DFT-PBEsol predicts that SrMnPdAs2(100) in #119 (t_film = 8.3 Å) has a magnetic moment of 0.46 μB/atom.
DFT-PBEsol gives Ta2Co3Si(10-10) in #194 (t_film = 8.3 Å) a surface energy of 3.32 J/m2.
MGGAC gives CaPd3Au2 in #191 a density of states within about 0.4 eV of the Fermi level of 0.478 states/eV per atom.
HSE03 predicts that La4In2O(100) in #139 (t_film = 9.8 Å) has a work function of 2.60 eV.
DFT-PBEsol predicts that CaPt3P in I4mm has a bulk modulus of 166 GPa.
r2SCAN+rVV10+SOC gives Sr2Au4Ge3As in #21 a density of states within about 0.4 eV of the Fermi level of 0.359 states/eV per atom.
SG4 gives C_{i}[0] in Mo7Ag in #123 (32-atom host supercell) a density of states within about 0.4 eV of the Fermi level of 0.792 states/eV per atom.
rVV10 gives an isolated sheet of VCl3 in #12 (2 layers thick) a work function of 6.10 eV.
optPBE-vdW predicts that Rh substituting for Co in B2 CoFe in Pm-3m (1 in 16) has a density of states within about 0.4 eV of the Fermi level of 0.932 states/eV per atom, a spin polarisation near the Fermi level of -67.06 %, a net spin moment of the cell of 70.81 μB and a largest spin moment on one atom of 2.761 μB.
DFT-HSE06 predicts that the (100) surface of Fe7Co in I4/mmm (4.0 Å film) (remark: doubtful: the run may have ended in a false, metastable or unconverged electronic or spin state) has a density of states within about 0.2 eV of the Fermi level of 0.210 states/eV per atom and a spin polarisation near the Fermi level of -19.14 %.
DFT-PBEsol predicts that the (100) surface of Ag2AuVS4 in I-42m (11.1 Å film) has a surface energy of 0.21 J/m2.
SevenNet-0 (machine-learned potential) predicts that Cl_{O} (site 3 of 3) in KBa3Nb4O12 in #123 (1 of 24 replaced) has a substitution energy of 3.51 eV.
DFT (LDA) predicts that Ti12Zn11CoN4 in #166 has a density of states within about 0.4 eV of the Fermi level of 0.752 states/eV per atom.
BEEF-vdW gives Zr_{In} (site 1 of 2) in CdIn2SeTe3 in #1 (1 of 10 replaced) (remark: doubtful: the moment doesn't fit the electron count, so bands are partly filled on this k-mesh) a net spin moment of the cell of 0.749 μB and a largest spin moment on one atom of 0.380 μB.
PBE0 predicts that S_{Se} in chalcopyrite CuBSe2 in #122 (1 of 16 replaced) has a calculated widest gap near the Fermi level of 3.070 eV and a calculated gap between filled and empty levels of 3.070 eV.
DFT-PBEsol gives U2N3(0001) in #164 (t_film = 11.3 Å) a density of states within about 0.2 eV of the Fermi level of 1.092 states/eV per atom, a spin polarisation near the Fermi level of 82.70 % and a largest spin moment on one atom of 1.156 μB.
rMS-RPBEl gives Mg8ScPt6 in #148 (remark: doubtful: it includes the strain energy of another functional's geometry) a formation energy of -0.72 eV/atom.
mBEEF predicts that a (001) film of TaRh2 (about 12 Å thick) has a density of states within about 0.2 eV of the Fermi level of 0.499 states/eV per atom.
DFT-r2SCAN predicts that Al_{Hg} (site 2 of 2) in ordered Hg0.75Zn0.25Se in #121 (1 of 12 replaced) has a substitution energy of -1.17 eV.
Measurements on undoped Zn3P2 (P42/nmc) find a band gap of 1.5 eV. DFT-HSE06 predicts that As_{P} (site 2 of 3) in tetragonal Zn3P2 (1 of 16 replaced) has a calculated widest gap near the Fermi level of 1.136 eV and a calculated gap between filled and empty levels of 1.136 eV.
SevenNet-0+D3(BJ) (machine-learned potential) predicts that KNa2Au3P2 in R-3m has a formation energy of -0.42 eV/atom.
DFT (LDA) predicts that the (100) surface of CuSn4 in P4/nbm (6.3 Å film) has a work function of 4.34 eV.
DFT-r2SCAN gives NbWMo4(100) in #35 (t_film = 9.5 Å) a mean distance to the nearest neighbour of 2.581 Å, a distance between the film's outermost nuclei of 7.899 Å and a shortest distance between two atoms of 2.420 Å.
DFT-PBEsol predicts that Si_{B} in In2Ga2BAs5 in #119 (1 of 5 replaced) has a calculated widest gap near the Fermi level of 0.337 eV and a calculated gap between filled and empty levels of 0.000 eV.